DFT results

Within rVV10, a sheet of NbSe2Br2 (C2/m) (layer count 1) is found to have an ionization energy of 5.4 eV.

The (11-20) surface of SrSn2As2 (R-3m) (6.3 Å film) was studied in PBEsol, where its ionization energy equals 3.8 eV.

A (001)-oriented surface of IrAsTe (P21/c) (t_film = 12.4 Å) was studied in HISS+SOC, where its ionization energy equals 5.3 eV.

A (100)-oriented surface of Mg5Se4Te (I-4m2) (t_film = 4.3 Å) was studied in rVV10, where its ionization energy equals 5.7 eV.